r2SCAN+rVV10 predicts that C$_8$H$_9$IO$_2$ [Cmc2$_1$] has a shear modulus G of 4.3 GPa, a Young modulus of 11.4 GPa, a Poisson coefficient of 0.33, a density of 2.04 g/cm3, a bulk modulus of 11.2 GPa and a universal anisotropy index A^U of 1.5.

r2SCAN+rVV10 predicts that H$_6$MgO$_{16}$S$_4$ [P2$_1$/c] has a shear modulus G of 16.6 GPa, a Young modulus of 40.5 GPa, a Poisson coefficient of 0.22, a density of 2.41 g/cm3, a bulk modulus of 20.3 GPa and a universal anisotropy index A^U of 1.8.

r²SCAN gives Nb$_2$O$_{15}$P$_4$ [P2$_1$] a shear modulus G of 34.6 GPa, a Young modulus of 80.4 GPa, a Poisson coefficient of 0.16, a density of 3.09 g/cm3, a bulk modulus of 36.0 GPa and a universal anisotropy index A^U of 2.2.

r²SCAN predicts that inverse Heusler Fe$_2$GaMn has a shear modulus G of 61.4 GPa, a Young modulus of 162 GPa, a Poisson coefficient of 0.32, a density of 7.82 g/cm3, a bulk modulus of 153 GPa and a universal anisotropy index A^U of 4.2.

r²SCAN predicts that La$_6$O$_{12}$Pt [R-3] has a shear modulus G of 51.1 GPa, a Young modulus of 135 GPa, a Poisson coefficient of 0.32, a density of 6.63 g/cm3, a bulk modulus of 125 GPa and a universal anisotropy index A^U of 0.04.

r²SCAN predicts that ScCoGa3 [Pm-3m] has a shear modulus G of 63.2 GPa, a Young modulus of 158 GPa, a Poisson coefficient of 0.25, a density of 6.91 g/cm3, a bulk modulus of 107 GPa and a universal anisotropy index A^U of 0.45.

r2SCAN+rVV10 gives Ba$_2$P$_3$ [P2$_1$/c] a shear modulus G of 21.5 GPa, a Young modulus of 54.6 GPa, a Poisson coefficient of 0.27, a density of 4.34 g/cm3, a bulk modulus of 38.7 GPa and a universal anisotropy index A^U of 0.26.

r²SCAN gives alpha-GeN$_2$Sr$_2$ a shear modulus G of 40.0 GPa, a Young modulus of 101 GPa, a Poisson coefficient of 0.26, a density of 4.91 g/cm3, a bulk modulus of 68.5 GPa and a universal anisotropy index A^U of 0.07.

r²SCAN gives InMnPd$_4$ [C2/m] a shear modulus G of 45.6 GPa, a Young modulus of 124 GPa, a Poisson coefficient of 0.36, a density of 10.5 g/cm3, a bulk modulus of 150 GPa and a universal anisotropy index A^U of 1.7.

r²SCAN gives FeNi$_9$Si$_2$ [P4/mmm] a shear modulus G of 114 GPa, a Young modulus of 294 GPa, a Poisson coefficient of 0.29, a density of 8.38 g/cm3, a bulk modulus of 229 GPa and a universal anisotropy index A^U of 0.45.

r²SCAN gives Ca$_7$Sr$_6$ [R-3m] a shear modulus G of 8.8 GPa, a Young modulus of 22.0 GPa, a Poisson coefficient of 0.25, a density of 2.04 g/cm3, a bulk modulus of 14.8 GPa and a universal anisotropy index A^U of 1.0.

r2SCAN+rVV10 gives FGaSe [Pnnm] a shear modulus G of 22.5 GPa, a Young modulus of 55.6 GPa, a Poisson coefficient of 0.24, a density of 4.85 g/cm3, a bulk modulus of 32.5 GPa and a universal anisotropy index A^U of 0.98.

r²SCAN predicts that Au$_2$PdSr [R-3m] has a shear modulus G of 33.7 GPa, a Young modulus of 90.5 GPa, a Poisson coefficient of 0.34, a density of 11.6 g/cm3, a bulk modulus of 96.6 GPa and a universal anisotropy index A^U of 0.18.

r²SCAN predicts that O$_9$Ru$_2$ScSr$_3$ [P-3m1] has a shear modulus G of 97.6 GPa, a Young modulus of 247 GPa, a Poisson coefficient of 0.26, a density of 5.77 g/cm3, a bulk modulus of 175 GPa and a universal anisotropy index A^U of 0.29.

r²SCAN predicts that CuTiTe2 [P21/m] has a shear modulus G of 33.7 GPa, a Young modulus of 83.7 GPa, a Poisson coefficient of 0.24, a density of 6.48 g/cm3, a bulk modulus of 53.4 GPa and a universal anisotropy index A^U of 0.16.

r²SCAN predicts that As$_2$EuRh$_2$ [I4/mmm] has a shear modulus G of 29.6 GPa, a Young modulus of 79.5 GPa, a Poisson coefficient of 0.34, a density of 8.82 g/cm3, a bulk modulus of 78.7 GPa and a universal anisotropy index A^U of 3.5.

r²SCAN gives In$_3$Ti$_4$W [P4/mmm] a shear modulus G of 53.5 GPa, a Young modulus of 139 GPa, a Poisson coefficient of 0.29, a density of 8.15 g/cm3, a bulk modulus of 110 GPa and a universal anisotropy index A^U of 1.2.

r²SCAN predicts that L12 Rh$_3$Th has a shear modulus G of 78.5 GPa, a Young modulus of 206 GPa, a Poisson coefficient of 0.31, a density of 13 g/cm3, a bulk modulus of 184 GPa and a universal anisotropy index A^U of 0.07.

r²SCAN predicts that Cu3Si [Pmmm] has a shear modulus G of 39.9 GPa, a Young modulus of 110 GPa, a Poisson coefficient of 0.38, a density of 7.72 g/cm3, a bulk modulus of 157 GPa and a universal anisotropy index A^U of 2.4.

r²SCAN gives OsSbTa [F-43m] a shear modulus G of 83.8 GPa, a Young modulus of 221 GPa, a Poisson coefficient of 0.32, a density of 13.8 g/cm3, a bulk modulus of 206 GPa and a universal anisotropy index A^U of 0.01.

r²SCAN gives GdNiSn [Pnma] a shear modulus G of 43.5 GPa, a Young modulus of 113 GPa, a Poisson coefficient of 0.30, a density of 8.97 g/cm3, a bulk modulus of 92.0 GPa and a universal anisotropy index A^U of 0.48.

r²SCAN gives Zn$_3$Sb$_2$ (trizinc diantimonide) [P-42$_1$m] a shear modulus G of 25.6 GPa, a Young modulus of 66.0 GPa, a Poisson coefficient of 0.29, a density of 6.27 g/cm3, a bulk modulus of 51.5 GPa and a universal anisotropy index A^U of 0.46. In the lab, Zn3Sb2 (orthorhombic) shows a density of 6.33 g/cm³.

r²SCAN predicts that C$_4$TaZr$_3$ [Cmmm] has a shear modulus G of 197 GPa, a Young modulus of 471 GPa, a Poisson coefficient of 0.19, a density of 8.35 g/cm3, a bulk modulus of 257 GPa and a universal anisotropy index A^U of 0.02.

r²SCAN gives CuF$_4$Sr [I4$_1$/a] a shear modulus G of 25.1 GPa, a Young modulus of 66.8 GPa, a Poisson coefficient of 0.33, a density of 4.40 g/cm3, a bulk modulus of 57.7 GPa and a universal anisotropy index A^U of 1.6.